According to GGA-PBEsol, the band of the C-C stretch of CH2 bonded to C and Si (mixed with the C-C stretch of CH3 bonded to C; one mode per cell) at the reacting site after the step O-H* + Si(nPr)(OMe)3 → O-Si(nPr)(OMe)2* + MeOH on SiO2(101) (α-cristobalite, 4.9 single silanols/nm²) (1.6 nm² supercell) (remark: not checked against measurements; the product may have lower forms) has an out-of-plane IR intensity per cell of 0.1 km/mol.